Computed values

Y5InTe4, (001) film, about 9 Å thick (on the ordered crystal's own axes) | HSE06 | work function: 3.13 eV
HgZn$_{5}$S$_{3}$Te$_{3}$ in P3m1, #156, neutral antisite Zn on the Te sublattice (site 2 of 3), supercell size: 36 atoms, reference: pure elements | PET-OMat-S (machine-learned potential) | E$_{f}$: 2.87 eV
β-NiAl, Nb incorporated on the Ni sublattice, sublattice concentration 1/16 | HSE06 (remark: doubtful) | substitution energy: 2.43 eV
LaRh$_{2}$Si$_{2}$N (1 0 0) surface in I4/mmm, #139, 8.0 Å thick layer | PBEsol | N(E) within ~0.2 eV of E$_{F}$: 0.475 states/eV per atom
ZnIn$_{5}$As$_{5}$Sb in Fmm2, #42, widely separated impurity pair | HSE06 (remark: doubtful: it includes the strain energy of another functional's geometry) | energy of the pair relative to the two isolated defects: -0.006 eV
Mg$_{2}$ZnO$_{3}$ (1 0 0) surface in Cmc2$_{1}$, #36, 14.7 Å thick layer | SCAN | conduction band minimum below the vacuum level: 2.67 eV
La2Zn6Ge3 in P-62m | PBEsol | E$_{form}$: -0.48 eV/atom
Y$_{6}$RhIn$_{2}$ in P$\bar{6}$2m, #189, neutral antisite In on the Y sublattice (14-fold site), 27-atom host supercell | HSE12s | N(E) within ~0.4 eV of E$_{F}$: 0.918 states/eV per atom
SrCuAs in P63/mmc | PBEsol | mean atomic volume: 21.6 Å^3/atom
VOs in Pm-3m | PBEsol | N(E) within ~0.4 eV of E$_{F}$: 1.236 states/eV per atom
cubic ZrN (0 0 1) surface, 11.4 Å thick layer | r2SCAN | work function: 2.18 eV [measured: ZrN (Fm-3m): work function = 3.9 eV]
MgZn$_{2}$Se$_{2}$Te in Cm, #8 | HSE06 | onset energy of strong light absorption (abs. coeff. 10/μm): 3.785 eV | reflectance (589 nm): 18.80 % | index of refraction at 589 nm: 2.531 | imaginary part of the refractive index at 589 nm: 0.003 | index of refraction at 193 nm: 2.292 | imaginary part of the refractive index at 193 nm: 2.218
In$_{6}$P$_{4}$AsSb in C2, #5, neutral P vacancy defect (site 2 of 4), supercell size: 36 atoms, reference: pure elements | PBEsol | E$_{f}$: 2.24 eV
CsKPb2Bi2 in Cm | r2SCAN+rVV10 | N(E) within ~0.4 eV of E$_{F}$: 0.103 states/eV per atom
Ru$_{5}$GeSi$_{4}$ (1 1 0) surface in P4/mmm, #123, 6.2 Å thick layer | AM05 | N(E) within ~0.2 eV of E$_{F}$: 0.545 states/eV per atom
Pt$_{4}$Zn$_{3}$Al in C2/m, #12, In incorporated on the Zn sublattice (next to 4 Al and 8 Pt), sublattice concentration 1/12 | r2SCAN (remark: doubtful) | N(E) within ~0.4 eV of E$_{F}$: 0.182 states/eV per atom